cubic Mn2CoAl (space group #216), (110) in-plane biaxial strain of -1.5%
functional: r2SCAN+rVV10
remark: doubtful: the run may have ended in a false, metastable or unconverged electronic or spin state
maximum local spin moment: 3.634 Bohr magnetons

Hg6SeSTe4 (space group C2)
functional: DSH
theoretical E_gap: 1.7 eV